Simulation summary

r²SCAN+U+rVV10 run on TlMo₂O₂Cl₇ (space group Pmmn) finished: energy above the convex hull = 34 meV per atom, theoretical density = 3.89 g cm⁻³, ΔHf (incl. SOC) = -1.242 eV atom⁻¹
r2SCAN run on Ce3Ni2B2N3 (space group I4/mmm), (101) surface, ending in half a plane of N over Ce and Ni finished: γ_surf = 1.89 J m-2